According to optB88-vdW//rev-vdW-DF2, the reaction 3 WOF4(g) + 3/2 CH3CH(CH3)OH(g) → W(s) + 2 WF6(g) + 9/2 CO(g) + 6 H2(g) (remark: this method missed its lab check, putting depositions too far uphill) has an electronic reaction energy of 9.72 eV, a reaction free energy with each gas at 1 bar (200 °C) of 3.38 eV, a reaction free energy with each gas at 1 bar (300 °C) of 2.35 eV and a reaction free energy with each gas at 1 bar (400 °C) of 1.31 eV.
According to DFT (r2SCAN), Bi at the Σ7 (321)/[-111] symmetric tilt GB in bcc Mo (Mo substitutional site, 0.8 Å off the boundary plane, 1 solute/0.93 nm²) (remark: this method missed its lab check) has a segregation energy from a substitutional site in bulk Mo (negative if bound) of -1.19 eV.
At the LAK on r2SCAN geometries level, sodium-doped ZnTe (F-43m) with a dopant concentration of 2.8×10²⁰ atoms/cm³ (1.56% of the zinc replaced) (neutral dopant repeated periodically, cell clamped at the dopant-free r2SCAN+rVV10 lattice, SO coupling ignored) (remark: not checked against measurements) shows a Fermi level below the valence band edge of 0.094 eV and a Fermi level below the conduction band edge of 2.207 eV.
At the r2SCAN+rVV10//rev-vdW-DF2 level, MoBr4* + H* → MoBr3* + HBr* on Si-terminated Mo5Si3(110) (remark: this method puts whole depositions too far uphill) shows a reaction energy (each species adsorbed separately) of -0.14 eV.